DFT results

Compound	Case	Functional	Result
PbCl₂(OH)⁻ (aq)	trigonal pyramidal, singlet	ωB97M-V/SMD//B3LYP-D4 with no outer waters	q_IAO(Pb) 1.03 e; mean partial charge per chlorine ligand in the intrinsic atomic orbital basis -0.68 e; sum of IAO atomic charges over the OH ligand -0.68 e; IAO charge on the most positive H 0.362 e
aqueous [Pb(NH3)4(H2O)]²⁺	roughly square pyramidal, singlet	ωB97M-V/SMD//B3LYP-D4 with no outer waters	q_IAO(Pb) 1.18 e; average intrinsic atomic orbital (IAO) charge per ammonia ligand 0.19 e; IAO charge on the water ligand 0.07 e; IAO charge on the most positive H 0.417 e
[Pb(HO₂)(OH)(H₂O)₂](aq)	distorted seesaw, singlet, ligand bound by 1 O, protonated at O; ligand, in any protonation state: peroxide	ωB97M-V/SMD//B3LYP-D4 with no outer waters	q_IAO(Pb) 1.23 e; q_IAO(HO₂ ligand) -0.77 e; sum of IAO atomic charges over the OH ligand -0.61 e; average IAO charge per water ligand 0.08 e; IAO charge on the most positive H 0.423 e
aqueous [PbF3]⁻	trigonal pyramidal, singlet	ωB97M-V/SMD//B3LYP-D4 with no outer waters	q_IAO(Pb) 1.30 e; mean partial charge per fluorine ligand in the intrinsic atomic orbital basis -0.77 e